Computed values

When the point defect V_P in BaSi7P10 [No. 1] (Wyckoff position 1a (0.54, 0.17, 0.91)) is calculated with r2SCAN with HSE06 band edges, the unpaired electron count at charge +1 is 0.00, the unpaired electron count at charge 0 is 1 and the unpaired electron count at charge -1 is 0.00.
We ran r2SCAN with HSE06 band edges on F on O's site in Rb2PbO3 [Pnma] (site 4c at 0.34 0.25 0.39) (remark: further charges may be stable) and found that its unpaired electron count at charge +1 is 0.00 and its unpaired electron count at charge 0 is 1.
We ran r2SCAN with HSE06 band edges on Pt on Mg's site in La2MgPtO6 [P21/c] and found that its unpaired electron count at charge +2 is 0.00, its unpaired electron count at charge +1 is 1, its unpaired electron count at charge 0 is 2 and its unpaired electron count at charge -2 is 0.00.
We ran r2SCAN with HSE06 band edges on the point defect N_O in Sr2ZnPdO5 [No. 36] (Wyckoff position 4a (0, 0.27, 0.03)) and found that its unpaired electron count at charge +1 is 0.00, its unpaired electron count at charge 0 is 1 and its unpaired electron count at charge -1 is 0.00.
When the point defect Ag_Si in c-silicon is calculated with r2SCAN with HSE06 band edges, the unpaired electron count at charge +1 is 0.00 and the unpaired electron count at charge 0 is 1.
We ran r2SCAN+rVV10 with HSE06 band edges on the point defect Sb_S in chalcostibite copper antimony disulfide (crystallographic site 4c, frac. coords. [0.12, 0.25, 0.32]) (remark: further charges may be stable) and found that its unpaired electron count at charge 0 is 1 and its unpaired electron count at charge -1 is 0.00.
When the point defect N_O in Li2C6H4O8S2·2H2O [No. 2] (2i Wyckoff site with reduced coordinates (0.11, 0.86, 0.65)) is calculated with r2SCAN+rVV10 with HSE06 band edges (remark: further charges may be stable), the unpaired electron count at charge 0 is 1 and the unpaired electron count at charge -1 is 0.00.
We ran r2SCAN with HSE06 band edges on the point defect Hg_Al in defect chalcopyrite HgAl2Se4 (at (0, 0, 0.5) on the 2b Wyckoff position) (remark: further charges may be stable) and found that its unpaired electron count at charge +3 is 0.00, its unpaired electron count at charge +1 is 0.00, its unpaired electron count at charge 0 is 1 and its unpaired electron count at charge -1 is 0.00.
We ran r2SCAN+rVV10 with HSE06 band edges on the point defect Te_Cd in HgCd2Te3 [No. 36] and found that its unpaired electron count at charge +2 is 0.00, its unpaired electron count at charge +1 is 1, its unpaired electron count at charge 0 is 0.00 and its unpaired electron count at charge -2 is 0.00.
When the point defect Se_B in Cu2B2SeS3 [No. 5] is calculated with r2SCAN with HSE06 band edges, the unpaired electron count at charge +1 is 0.00, the unpaired electron count at charge 0 is 1, the unpaired electron count at charge -2 is 1 and the unpaired electron count at charge -3 is 0.00.
We ran r2SCAN with HSE06 band edges on the point defect O_S in Dy2OS2 [No. 62] (crystallographic site 4c, frac. coords. [0.4, 0.25, 0.01]) and found that its unpaired electron count at charge +1 is 1 and its unpaired electron count at charge 0 is 0.00.
When the point defect Cd_Te in wurtzite cadmium telluride [No. 186] is calculated with r2SCAN+rVV10 with HSE06 band edges, the unpaired electron count at charge +2 is 0.00, the unpaired electron count at charge +1 is 1, the unpaired electron count at charge 0 is 0.00 and the unpaired electron count at charge -1 is 1.
When the point defect V_Sb in Ba3Sb2O [No. 55] (Wyck. 4h, x/a = 0.11, y/b = 0.98, z/c = 0.5) is calculated with r2SCAN+rVV10 with HSE06 band edges (remark: further charges may be stable), the unpaired electron count at charge +1 is 0.00 and the unpaired electron count at charge 0 is 1.
We ran r2SCAN+rVV10 with HSE06 band edges on Cd vacancy in Mg2Cd3Se5 [I-4m2] (site 4e at 0 0 0.2) and found that its unpaired electron count at charge +2 is 0.00, its unpaired electron count at charge -1 is 1 and its unpaired electron count at charge -2 is 0.00.
We ran r2SCAN with HSE06 band edges on the point defect F_O in tetragonal lanthanum oxyfluoride [No. 129] (remark: further charges may be stable) and found that its unpaired electron count at charge +1 is 0.00 and its unpaired electron count at charge 0 is 1.
We ran r2SCAN+rVV10 with HSE06 band edges on the point defect F_Te in ZnBeTe2 [No. 31] (Wyckoff position 2a (0, 0.1, 0.38)) and found that its unpaired electron count at charge +1 is 0.00, its unpaired electron count at charge -1 is 0.00, its unpaired electron count at charge -2 is 1 and its unpaired electron count at charge -3 is 0.00.